r2SCAN+rVV10 predicts that orthorhombic KBa2BiO5 in Immm has a heat of formation of -2.1 eV/atom.
HSE gives trigonal PdAu3Sn6 in P3m1 (remark: doubtful: it includes the strain energy of another functional's geometry) a heat of formation of -0.2 eV/atom.
r²SCAN predicts that tetragonal Fr2NiF4 in I4/mmm has a heat of formation of -2.5 eV/atom.
rev-vdW-DF2 gives orthorhombic InAlSe2 in Pnma a heat of formation of -0.6 eV/atom.
GAM predicts that Ta3Nb4CN6 in P3m1 has a heat of formation of -0.4 eV/atom.
GGA-PBEsol predicts that BaMg6Ag2Au2 in Amm2 has a heat of formation of -0.4 eV/atom.
OFR2 predicts that BaAg4As2 in P42/mnm (remark: doubtful: it includes the strain energy of another functional's geometry) has a heat of formation of -0.4 eV/atom.
r2SCAN+D3(BJ) gives monoclinic TiSn2S2Te3Se in Cm a heat of formation of -0.5 eV/atom.
MACE-MPA-0 (machine-learned potential) predicts that AgCu3Au4Sn4 in C2/m has a heat of formation of -0.1 eV/atom.
PET-MAD-S 1.6 (machine-learned potential) gives YIrPtSi2 in P4/nmm a heat of formation of -1.2 eV/atom.
rev-vdW-DF2 predicts that rhombohedral Hf2CSb in R-3m (remark: doubtful: it includes the strain energy of another functional's geometry) has a heat of formation of -0.7 eV/atom.
MACE-MPA-0 (machine-learned potential) predicts that monoclinic HfSn3O8 in P2 has a heat of formation of -2.3 eV/atom.
HSE predicts that NiCu2Sn4 in C2/m (remark: doubtful: it includes the strain energy of another functional's geometry) has a heat of formation of -0.1 eV/atom.
r²SCAN predicts that Sc2CoSi2 in C2/m has a heat of formation of -0.8 eV/atom.
GGA-PBEsol predicts that hexagonal Mg2Ni3As in P6_3/mmc has a heat of formation of -0.4 eV/atom.
GGA-PBEsol gives monoclinic Y4Co3NiSn2 in Cm a heat of formation of -0.5 eV/atom.